Simulation summary

HSE06 run on monoclinic HfO2 (space group P21/c), carbon incorporated on the oxygen sublattice, charge -1, spin 1/2, on the O site with 4 Hf at a mean 2.20 Å, about C1 symmetry, nucleus: O with 3 Hf at 2.04 to 2.15 Å, 2.91 Å from the atom with the most spin (remark: this charge is never the stable one) finished: spin-up minus spin-down p occupation in the atom's PAW sphere = 0.019 electrons
HSE06 run on α-quartz SiO2 (space group P3221), P on Si's site next to P on Si's site, charge +1, spin 1/2, about C1 symmetry, nucleus: O with 1 P at 1.55 Å and 1 Si at 1.67 Å, 4.24 Å from the atom with the most spin (remark: this charge is never the stable one) finished: spin-up minus spin-down p occupation in the atom's PAW sphere = 0.013 electrons